Computed values

| formula | symmetry | case | method | remark | defect formation enthalpy ΔHf [eV] |
|---|---|---|---|---|---|
| Ta2O5 | Cmcm | neutral O vacancy (site 2 of 3), 42-atom cell, O-rich | SCAN+rVV10 | doubtful: it includes the strain energy of another functional's geometry | 5.99 |
| Ca2NbN3 | Cmc21 | neutral H interstitial, 36-atom cell, from the pure elements | LDA | doubtful: it includes the strain energy of another functional's geometry | 1.01 |
| SrMg2ScAu4 | R-3m, rhombohedral | Sc_Au[0] (4-fold site), 32-atom host supercell, chemical potentials taken from the elemental phases | LDA | doubtful: it includes the strain energy of another functional's geometry | 2.04 |
| Fe14CoPt | Pm-3m | neutral Fe vacancy (site 1 of 3), 32-atom cell, from the pure elements | r²SCAN | - | 1.91 |
| Nb4ZnC2P | P-6m2, hexagonal | Nb_Zn[0], 32-atom host supercell, chemical potentials taken from the elemental phases | HSE06 | doubtful: it includes the strain energy of another functional's geometry | 1.10 |
| Mg2Pt9Sb | P4/mmm, tetragonal | Vac_Pt[0] (site 2 of 4), 24-atom host supercell, chemical potentials taken from the elemental phases | r2SCAN+SOC | - | 1.41 |
| In3AlAs2Sb2 | Amm2, orthorhombic | Vac_Sb[0], 32-atom host supercell, chemical potentials taken from the elemental phases | HSE06 | doubtful: it includes the strain energy of another functional's geometry | 2.72 |
| Zr2TaGe2 | P4/mbm, tetragonal | Vac_Ta[0], 40-atom host supercell, chemical potentials taken from the elemental phases | r2SCAN+D3(BJ) | - | 2.61 |